Computed values

- LiCaPdAgSb₂ [No. 160]: r²SCAN+rVV10 lowest plasma energy ħω_p over all polarisations 3.89 eV, principal plasma energy ratio ħω_p,mid/ħω_p,max 1, solar-weighted absorptance of a planar surface 44 %, luminous transmittance in daylight (10 nm film) 84 %, plasmonic quality factor −ε_1/ε_2 at 633 nm 0.58, reflectance R at λ = 633 nm 36 %
- BaLaThTe3 [P3m1], wavelength: 633, thickness: 10: r2SCAN lowest plasma energy ħω_p over all polarisations 2.40 eV, principal plasma energy ratio ħω_p,mid/ħω_p,max 1, reflectance R at λ = 633 nm 24 %, plasmonic quality factor −ε_1/ε_2 at 633 nm 0.00, L* 53, CIELAB red–green component 2
- LuC [No. 225], wavelength: 633, thickness: 10: r2SCAN lowest plasma energy ħω_p over all polarisations 7.18 eV, principal plasma energy ratio ħω_p,mid/ħω_p,max 1, width of the transparency window above the lowest plasmon 0.00 eV, reflectance R at λ = 633 nm 79 %, plasmonic quality factor −ε_1/ε_2 at 633 nm 2.18, L* 89
- Li2Cu9NiGa4S16 [I-42m], wavelength: 555, thickness: 200: r2SCAN lowest plasma energy ħω_p over all polarisations 1.99 eV, principal plasma energy ratio ħω_p,mid/ħω_p,max 1, width of the transparency window above the lowest plasmon 0.00 eV, reflectance R at λ = 555 nm 7 %, plasmonic quality factor −ε_1/ε_2 at 555 nm 0.00, L* 36
- Ac4AsS3 [Cmmm]: r2SCAN lowest plasma energy ħω_p over all polarisations 4.41 eV, principal plasma energy ratio ħω_p,mid/ħω_p,max 0.99, solar-weighted absorptance of a planar surface 42 %, luminous transmittance in daylight (200 nm film) 13 %, plasmonic quality factor −ε_1/ε_2 at 555 nm 0.00, reflectance R at λ = 555 nm 4 %
- Bi₂GaS₄ [No. 115]: r2SCAN lowest plasma energy ħω_p over all polarisations 1.71 eV, principal plasma energy ratio ħω_p,mid/ħω_p,max 1, solar-weighted absorptance of a planar surface 50 %, luminous transmittance in daylight (200 nm film) 0.00 %, plasmonic quality factor −ε_1/ε_2 at 555 nm 0.00, reflectance R at λ = 555 nm 34 %
- Sr₂TiWO₆ [No. 225]: r2SCAN lowest plasma energy ħω_p over all polarisations 4.58 eV, principal plasma energy ratio ħω_p,mid/ħω_p,max 1, solar-weighted absorptance of a planar surface 39 %, luminous transmittance in daylight (200 nm film) 34 %, plasmonic quality factor −ε_1/ε_2 at 555 nm 0.00, reflectance R at λ = 555 nm 11 %
- Cu₅S₂Cl₃ [No. 5]: r2SCAN lowest plasma energy ħω_p over all polarisations 1.66 eV, principal plasma energy ratio ħω_p,mid/ħω_p,max 0.70, solar-weighted absorptance of a planar surface 70 %, luminous transmittance in daylight (200 nm film) 9 %, plasmonic quality factor −ε_1/ε_2 at 555 nm 0.00, reflectance R at λ = 555 nm 12 %
- W₁₂O₃₂N [No. 38], wavelength: 555, thickness: 200: r2SCAN lowest plasma energy ħω_p over all polarisations 0.63 eV, principal plasma energy ratio ħω_p,mid/ħω_p,max 0.78, width of the transparency window above the lowest plasmon 0.40 eV, reflectance R at λ = 555 nm 9 %, plasmonic quality factor −ε_1/ε_2 at 555 nm 0.00, L* 38
- Li₄MgZr₁₅N₂₀ [No. 87]: r2SCAN lowest plasma energy ħω_p over all polarisations 4.09 eV, principal plasma energy ratio ħω_p,mid/ħω_p,max 1, solar-weighted absorptance of a planar surface 50 %, luminous transmittance in daylight (10 nm film) 77 %, plasmonic quality factor −ε_1/ε_2 at 633 nm 0.00, reflectance R at λ = 633 nm 12 %
- Na₂WMoO₆ [No. 225]: r2SCAN lowest plasma energy ħω_p over all polarisations 5.10 eV, principal plasma energy ratio ħω_p,mid/ħω_p,max 1, solar-weighted absorptance of a planar surface 36 %, luminous transmittance in daylight (200 nm film) 5 %, plasmonic quality factor −ε_1/ε_2 at 555 nm 0.57, reflectance R at λ = 555 nm 33 %
- LaCuAsO [No. 129]: r2SCAN lowest plasma energy ħω_p over all polarisations 0.84 eV, principal plasma energy ratio ħω_p,mid/ħω_p,max 1, solar-weighted absorptance of a planar surface 62 %, luminous transmittance in daylight (200 nm film) 7 %, plasmonic quality factor −ε_1/ε_2 at 555 nm 0.00, reflectance R at λ = 555 nm 28 %